PBEsol, for one domain at 0 K gives Li₂SrSnS₄ [I-42m] an unsigned longitudinal piezoelectric modulus d in the c direction of 0.0 pC/N.
a symmetry test for piezoelectricity predicts that Na₂AlBS₄ [C2/c] has an unsigned longitudinal piezoelectric modulus d in the c direction of 0.0 pC/N, a highest piezoelectric coupling k² for thickness-longitudinal vibration of 0.0 %, a piezoelectric charge coefficient d_33 along the direction of its maximum of 0.0 pC/N, a highest longitudinal piezoelectric stress constant of 0.00 C m⁻², a highest e31,f of a substrate-clamped film of 0.00 C m⁻² and a largest g_33 over all crystal orientations of 0 mV m/N.
r2SCAN, for one domain at 0 K gives lead hafnate [R3m] an unsigned longitudinal piezoelectric modulus d in the c direction of 5.1 pC/N.